| formula | space group | case | theory | result |
|---|---|---|---|---|
| Ru2Cl5Br | Amm2 | -3% biaxial strain in the (001) plane | PBE+D3(BJ) | longest Br–neighbour distance in the first coordination sphere 2.481 Å; strain component in the direction normal to (001) 2.063 % |
| Cs2Ge2Cl3Br3 | Cm | at 2 GPa | DFT (PBEsol) | longest Br–neighbour distance in the first coordination sphere 2.636 Å; volume change -8.897 % |
| YTaBr2Cl6 | P1, no. 1 | -0.5% uniaxial strain along [001] | PBE+D3(BJ) | longest Br–neighbour distance in the first coordination sphere 2.610 Å |
| MnTiO2Br2 | Pmm2, no. 25 | +1% uniaxial strain along [100] | rev-vdW-DF2 | longest Br–neighbour distance in the first coordination sphere 2.610 Å; average transverse strain -0.268 % |
| CsCaI2Br | Pmmm, no. 47 | -1% biaxial strain in the (001) plane | DFT (PBEsol) | longest Br–neighbour distance in the first coordination sphere 2.746 Å; strain component in the direction normal to (001) 0.636 % |
| Cs2Sn2Cl3Br3 | Pmm2, no. 25 | - | DFT (r2SCAN) | longest Br–neighbour distance in the first coordination sphere 3.108 Å |
| YTlBr4 | Cmmm, no. 65 | - | DFT (PBEsol) | longest Br–neighbour distance in the first coordination sphere 2.825 Å |
| ordered LiCl0.8Br0.2 | Immm, no. 71 | at 2.5 GPa | DFT (PBEsol) | longest Br–neighbour distance in the first coordination sphere 2.605 Å; volume change -6.231 % |
| Cs2Pb2ClBr5 | Fmm2, no. 42 | - | DFT (PBEsol) | longest Br–neighbour distance in the first coordination sphere 2.976 Å |
| NbSe2Br2 | C2/m, no. 12 | +2.4% biaxial strain in the (001) plane | PBE+D3(BJ) | longest Br–neighbour distance in the first coordination sphere 2.792 Å; strain component in the direction normal to (001) -1.267 % |
| In2PBr | Pmn2_1, no. 31 | -1.5% uniaxial strain along [100] | PBE+D3(BJ) | longest Br–neighbour distance in the first coordination sphere 2.751 Å; average transverse strain 0.431 % |
| Sn2AsBr | Pmn2_1, no. 31 | -2% biaxial strain in the (010) plane | rev-vdW-DF2 | longest Br–neighbour distance in the first coordination sphere 2.916 Å; strain component in the direction normal to (010) 1.265 % |